First-principles data

- B33 NiZr (Cmcm): LDA density of states within about 0.2 eV of the Fermi energy 0.714 states/eV per atom, mean Fermi velocity ⟨v_F⟩ 3.055 10⁵ m/s
- Ag3Sb (Pmm2): PBEsol density of states within about 0.4 eV of the Fermi energy 0.288 states/eV per atom